{"compound": "CoAl", "space_group": "Pm-3m", "system": "in uniaxial strain normal to (110), lateral lattice held", "method": "RPBE", "remark": "past the first instability in r2SCAN", "true tensile stress σ at ε = 15% [GPa]": 28.8, "true tensile stress σ at ε = 18% [GPa]": 30.7, "true tensile stress σ at ε = 21% [GPa]": 31.7, "true tensile stress σ at ε = 24% [GPa]": 32.1, "true tensile stress σ at ε = 27% [GPa]": 31.9, "true tensile stress σ at ε = 30% [GPa]": 31.2}
{"compound": "CrSi2", "space_group": "P6222", "system": "C40 structure, in tension along [2-1-10], other stresses relaxed", "method": "RPBE", "true tensile stress σ at ε = 1% [GPa]": 3.46, "true tensile stress σ at ε = 2.5% [GPa]": 8.17, "true tensile stress σ at ε = 5% [GPa]": 14.8, "true tensile stress σ at ε = 7.5% [GPa]": 20.0, "true tensile stress σ at ε = 10% [GPa]": 24.0, "true tensile stress σ at ε = 12.5% [GPa]": 26.9}
{"compound": "Cu (copper)", "space_group": "#225", "system": "ordered alloy formed by replacing 1 out of every 16 Cu atoms with Ge, neutral Cu15Ge cell of space group Im-3m, uniaxial tension along [110], other stress components relaxed", "method": "r2SCAN", "true tensile stress σ at ε = 1% [GPa]": 1.35, "true tensile stress σ at ε = 2.5% [GPa]": 2.93, "true tensile stress σ at ε = 5% [GPa]": 4.47, "true tensile stress σ at ε = 6.2% [GPa]": 4.83, "true tensile stress σ at ε = 7.5% [GPa]": 4.87, "true tensile stress σ at ε = 8.1% [GPa]": 4.78}
{"compound": "Mo3Al", "space_group": "#223", "system": "Cr3Si-type crystal, [100] tensile test, cell otherwise free to relax", "method": "r2SCAN", "true tensile stress σ at ε = 15% [GPa]": 36.1, "true tensile stress σ at ε = 17.5% [GPa]": 38.3}
{"compound": "Ru (ruthenium)", "space_group": "#194", "system": "ordered alloy formed by replacing 1 out of every 16 Ru atoms with Be, Ru15Be (P-6m2), uncharged cell, stretched in the [0001] direction with all other strains free to relax", "method": "RPBE", "true tensile stress σ at ε = 15% [GPa]": 29.7, "true tensile stress σ at ε = 17.5% [GPa]": 28.4}
{"compound": "TiAl", "space_group": "P4/mmm", "system": "L10 structure, under a constant hydrostatic tension of 2 GPa, in tension along [001], other stresses relaxed, stress and strain counted from the hydrostatic state", "method": "r2SCAN", "true tensile stress σ at ε = 1% [GPa]": 1.29, "true tensile stress σ at ε = 2.5% [GPa]": 3.21}
{"compound": "Mo (molybdenum)", "space_group": "#229", "system": "ordered alloy formed by replacing 1 out of every 16 Mo atoms with Bi, Mo15Bi (Pm-3m), neutral cell, [100] uniaxial tension with lateral and shear stresses relaxed", "method": "PBEsol", "true tensile stress σ at ε = 15% [GPa]": 20.5, "true tensile stress σ at ε = 17.5% [GPa]": 17.8}